Calculated properties

Rb2TcBrCl5 (I4mm) / r2SCAN+rVV10 / absolute value of the nuclear quadrupole coupling constant of technetium 3.75 MHz / highest-frequency Tc NQR line 0.626 MHz / principal component of the electric field gradient at the bromine site 31.5 ×10²¹ V/m² / bromine electric field gradient (EFG) asymmetry parameter 0.00 / absolute value of the nuclear quadrupole coupling constant of bromine 235 MHz / highest-frequency Br NQR line 118 MHz
intermetallic Mg3Ir2PtIn3 (P-62m) / r2SCAN meta-GGA / elastic constant C11 198 GPa / elastic constant C12 101 GPa / elastic constant C13 87.9 GPa / elastic constant C33 135 GPa / elastic constant C44 47.3 GPa
Sr2LaN2 (R-3m) / r2SCAN+rVV10 / imaginary dielectric function ε2 (interband only) at 3 eV 5.2 / imaginary dielectric function ε2 (interband only) at 5 eV 3.8
Sr6Bi2SbP (P2_1/c) / r2SCAN+rVV10 / hole effective mass at 13° from the c axis 0.89 m₀ / m*h,b 2.3 m₀ / effective mass of holes at 13° to the bc-plane normal 4.3 m₀